r2SCAN on HSE06 geometries gives substitutional carbon on the aluminum site paired with substitutional hafnium on the aluminum site in alpha-aluminum(III) oxide [R-3c] (charge +1, spin 1/2, about C3 symmetry, nucleus: Al with 6 O at 1.77 to 2.21 Å, 3.0 Å from the atom with the most spin, mean of 3 alike) (remark: this charge is never the stable one; the isotropic part lacks core polarization) an isotropic ²⁷Al hyperfine coupling a of 6.76 MHz and an axial ²⁷Al hyperfine coupling b (A∥ = a + 2b) of 1.13 MHz.
DFT (r2SCAN) predicts that an In atom (bonded to 5 O; 3.00 Å from the defect) at interstitial H (charge -1; as H on metal; nearest metals In at 1.8 Å, In at 3.0 Å, Ga at 3.1 Å, Ga at 3.2 Å and Ga at 3.2 Å) in a-In–Ga–Zn–O with cation ratio In:Ga:Zn = 1:4:1 (remark: such values missed their lab check, which had only other elements; a learned potential made the glass; usually not the lowest form at this charge; includes a lasting rearrangement of the glass) has a quadrupole coupling C_Q of ¹¹⁵In of 297 MHz and a field-gradient asymmetry η of 0.51.
RPBE on r2SCAN geometries gives an extra Ag atom in amorphous Mo2C (relaxed from the largest voids, mean over sites) (remark: not checked against measurements; a learned potential made the glass) a solution energy (against bulk Ag) of 2.57 eV.
PBE0-D3(BJ)//ωB97X-D3(BJ) predicts that the gas-phase reaction Ir(hfac)(CO)₂ + AlCl₃ → IrCl(CO)₂ + Al(hfac)Cl₂ (hfac: hexafluoroacetylacetonate) (remark: not checked against measurements) has a reaction enthalpy at 298 K of -24.8 kJ/mol.
LAK with a full core hole on r2SCAN geometries predicts that an O atom (neighbours Ga at 1.90 Å (which has 4 O), Ga at 1.96 Å (6 O), In at 2.08 Å (5 O)) in In-Ga-O in the amorphous phase (In:Ga at. ratio 3:1) (defect-free, quenched sample 7, 1 eV broadening, energy scale calibrated to ZnO's measured peak) (remark: such values missed their lab check; a learned potential made the glass) has an onset of the O K-edge absorption (where the cross-section reaches 0.25 Mb) of 531.35 eV, a centroid of the O K-edge absorption (over 528 to 548 eV) of 538.56 eV, a peak energy of the O K-edge absorption (1st of 2 peaks) of 534.8 eV and a peak energy of the O K-edge absorption (2nd of 2 peaks) of 539.3 eV.
RPBE//r2SCAN+rVV10 gives the reaction O-H* + GaCl3 → O-GaCl2* + HCl (first ligand exchange) on amorphous InGaZnO<sub>4</sub> with a surface OH density of 6.9 nm⁻² (1.16 nm² cell) (remark: not checked against measurements; includes a rearrangement of the surface; one patch of a glass that a learned potential made) an adsorption energy before reaction (negative if bound) of -1.00 eV.
harmonic transition-state theory on rev-vdW-DF2 predicts that the reaction Ni(tmeda)(C2H5)Cl* + H* → Ni(tmeda)Cl* + C2H6* on Al-terminated Ni2Al3(10-11) (tmeda: tetramethylethylenediamine) (remark: this method missed its lab check on barriers; a bond is so stretched that an adsorbate may be little more than its pieces; a pose with a barely broken bond is lower) has a log10 of the forward rate constant in s⁻¹ (200 °C, per site at unit coverages) of -2.1, a log10 of the forward rate constant in s⁻¹ (300 °C, per site at unit coverages) of 0.7 and a log10 of the forward rate constant in s⁻¹ (400 °C, per site at unit coverages) of 2.6.
optB88-vdW//rev-vdW-DF2 gives the transfer of one hydrogen atom from SiHCl<sub>3</sub>* to the surface, leaving SiCl<sub>3</sub>*, on Cl-modified NiSi(111) (Ni/Si-terminated, 6.9 preadsorbed Cl/nm²) (1.16 nm² cell) (remark: the same calculation in rev-vdW-DF2 missed its lab check on clean surfaces' barriers; the barrier may be too high, as the path starts above the reactants' lowest state; the layer rearranges into a higher form than its reference, and a lower one may exist) an activation barrier from the adsorbed reactant of 1.21 eV and an energy of the transition state relative to the gas-phase reactant of 0.69 eV.
DFT (r2SCAN) gives substitutional scandium on the magnesium site paired with substitutional titanium on the magnesium site in periclase (magnesium monoxide) (in its lowest form at each charge) (remark: the supercell may bias an open shell's anisotropy; not checked against measurements) a slope of the formation energy with tensile biaxial strain in the (001) plane (charge +1, Fermi level at the valence band top, minimum over orientations) of -107 meV/%, a slope of the formation energy with tensile biaxial strain in the (001) plane (charge +1, Fermi level at the valence band top, maximum over orientations) of -100 meV/%, a slope of the formation energy with tensile strain under uniaxial stress along [110] (charge +1, Fermi level at the valence band top, minimum over orientations) of -73 meV/% and a slope of the formation energy with tensile strain under uniaxial stress along [110] (charge +1, Fermi level at the valence band top, maximum over orientations) of -22 meV/%.
HSE06 on r2SCAN geometries predicts that amorphous Al<sub>2</sub>O<sub>3</sub> with one added Tl atom (charge +3, Fermi level at mid-gap, mean over cells' lowest sites) (remark: not checked against measurements; a learned potential made the glass) has a solution energy (against a free Tl atom) of 2.39 eV.
HSE06 ΔSCF on r2SCAN+rVV10 geometries gives a surface Si atom (bonded to 3 Si, and to Cl of the adsorbate; 0.3 Å below the adsorbate-free surface's top heavy atom; one of 3 alike) beside reacted MoCl5 (split into Cl3Mo (on Si) and 2 × Cl (on Si)) on bare Si(100) p(2×2) surface with tilted dimers (coverage 0.85 per nm²) (remark: its lab check passed, but had no case like this; other products may be lower) a core-level Si 2p3/2 binding energy (from the vacuum level of the adsorbate-free surface, calibrated to one measured line) of 105.21 eV and a core-level Si 2p3/2 binding-energy shift (relative to the substrate's own line) of 0.92 eV.
ωB97M-V/C-PCM//B3LYP-D4 predicts that Hf-O bond breaking by HF<sub>2</sub>⁻(aq) in HfO<sub>2</sub> modeled as a Hf(OH)<sub>3</sub>-OHf(OH)<sub>3</sub> cluster (4 further explicit waters, etchant at 1 mol/L, a path on which the metal first binds the new group) (remark: this method missed its lab check; includes the metal's uptake of water; the metal may hold too few waters; forms with a further bridge, which can be much lower, were left out) has a Gibbs energy of the reactant complex relative to the separated reactants (25 °C) of -169.2 kJ/mol, a Gibbs energy of the first transition state relative to the separated reactants (Hf-F forms, 25 °C) of -128.1 kJ/mol, a Gibbs energy of the first intermediate relative to the separated reactants (with the bond whole and a new group other than water on the metal, 25 °C) of -204.6 kJ/mol, a Gibbs energy of the second transition state relative to the separated reactants (Hf-F forms, 25 °C) of -170.3 kJ/mol, a Gibbs energy of the second intermediate relative to the separated reactants (with the bond whole and a new group other than water on the metal, 25 °C) of -241.0 kJ/mol and a Gibbs energy of the third transition state relative to the separated reactants (Hf-O breaks, 25 °C) of -191.6 kJ/mol.
r2SCAN+rVV10//rev-vdW-DF2 gives the reaction HCl* + O* → OH* + Cl* on Ni(111) (remark: the same calculation in rev-vdW-DF2 missed its lab check; the path may rise further; only an estimate, as no saddle converged; the top lies below the separated reactants or products) an activation barrier from the separately adsorbed reactants of -0.17 eV.
hybrid DFT (HSE06) predicts that substitutional tantalum on the magnesium site in Mg<sub>3</sub>CdTe<sub>4</sub> [P-43m] (an ordered alloy) (remark: spin-orbit coupling matters here, and is left out; less sure for a partly filled d or f shell; the host's gap may be too narrow) has a transition level above valence band (+2/+1) of 0.67 eV, a transition level below conduction band (+2/+1) of 2.08 eV, a transition level above valence band (+1/0) of 2.17 eV and a transition level below conduction band (+1/0) of 0.59 eV.
DFT (r2SCAN) gives the O-P pair (interstitial O and P on Ru's site) in Ru [P63/mmc] (96-site supercell, 1.66 Å apart, sharing no host neighbours, O beside 3 Ru) a change in the relaxation volume on pairing of -2.8 Å³, a largest displacement of a host atom of 0.11 Å, a Bader charge of O of -1.27 e, a shortest O-Ru distance of 2.04 Å, a Bader charge of P of 0.55 e and a shortest P-Ru distance of 2.27 Å.
r2SCAN+rVV10 predicts that the reaction Zn-O + HCl → Zn-Cl + H-O of one molecule with one Zn-O bond in non-crystalline ZnSnO<sub>3</sub> (at one 2.01 Å bond picked for a low transition state, with the attacked Zn bonded to 4 O, and the leaving O to 2 Sn and 1 Zn at angles of 98° and 132° to the bond) (remark: this method missed its lab check on reaction energies; a learned potential made the glass; other bonds change too; the search is unsure in glasses with a metal; the molecule falls apart with no barrier; includes a lasting rearrangement of the glass) has a reaction energy (from the free gas and the empty glass, negative if favourable) of -0.04 eV.
DFT (r2SCAN) predicts that MgZnO2 (Pmc21) with Cl on 1.56% of the O sites (6.6×10²⁰ cm⁻³) (ordered alloy, periodic array of neutral dopants, site beside 2 Mg and 2 Zn, at the undoped r2SCAN lattice, site symmetry m, no spin-orbit coupling) (remark: the same calculation in HSE06 missed its lab check; another form is close in energy, and other methods may prefer it) has a Fermi level above the valence band edge of 3.426 eV, a rise of the absorption edge of 0.775 eV, an optical effective mass of the electrons of 0.442 m_e and a unscreened plasma energy of 1.44 eV.
DFT (r2SCAN) gives Cl bound to the N vacancy in niobium(III) nitride [P-6m2] (Cl next to 6 Nb and 8 N) a Bader charge of Cl of -0.95 e and a Bader volume of Cl of 13.2 Å³.
PBE0-D3(BJ)//ωB97X-D3(BJ) predicts that the gas-phase ion-pair formation e⁻ + Pt(OH)(acac) → Pt(acac)⁺ + OH⁻ + e⁻ (acac: acetylacetonato) (remark: not checked against measurements) has a thermochemical threshold energy at 0 K of 8.93 eV.
DFT-PBEsol predicts that a 3-atom Al cluster on bare Ge(100), with buckled dimers (p(2×2)) (lowest form found, unreacted with the surface) (remark: the same calculation in r2SCAN+rVV10 missed its lab check; may include a change of the surface itself; the intact adatom is only metastable) has a binding energy per atom against isolated adatoms (positive if bound) of 0.55 eV and an energy to detach one atom as an isolated adatom of 0.47 eV.
ωB97X-D3(BJ) gives the gas-phase protolysis YCp3 + CH3OH → Y(CH3O)Cp2 + CpH a Y-O distance (new bond in the first product) of 2.03 Å, a Y-O Mayer bond order (new bond in the first product) of 0.87, a Hirshfeld charge on the Y in the first product of 0.65 e, a H-C distance (new bond in the second product) of 1.11 Å and a H-C Mayer bond order (new bond in the second product) of 0.92.
harmonic transition-state theory on rev-vdW-DF2 predicts that the reaction MoO2(acac)2* → MoO2(acac)* + acac* on Mo(321) precovered with 5.4 Al per nm² (1.67 nm² cell, acac: acetylacetonate) (remark: this method missed its lab check on clean surfaces' barriers; the barrier may be too high, as the path starts above the reactants' lowest state; may be too fast, as any rise to the separated fragments isn't counted) has a log10 of the forward rate constant in s⁻¹ (200 °C) of 3.1, a log10 of the forward rate constant in s⁻¹ (300 °C) of 5.1, a log10 of the forward rate constant in s⁻¹ (400 °C) of 6.6 and a log10 of the reaction probability per collision from the gas (300 °C) of 0.0.
r2SCAN+rVV10 gives a Cl atom (bonded to Ge; 4.0 Å above the adsorbate-free surface's top heavy atom) of intact adsorbed GeCl4 on Ir(111), with a quarter layer of O in fcc hollows (2×2) (coverage 0.98 per nm²) (remark: at best metastable, as a reacted form is lower) a bond length Cl-Ge of 2.17 Å.
r2SCAN + transition-state theory gives H interstitial in amorphous SnO<sub>2</sub> (156-atom sample no. 3) (remark: a learned potential made the glass; the activation energy is too high, to judge by measurements on In-Ga-Zn oxides) a log10 of the defect's diffusivity in cm²/s (charge +1, at 100 °C) of -17.8, a log10 of the defect's diffusivity in cm²/s (charge +1, at 200 °C) of -14.6, a log10 of the defect's diffusivity in cm²/s (charge +1, at 300 °C) of -12.5 and a log10 of the defect's diffusivity in cm²/s (charge +1, at 400 °C) of -11.1.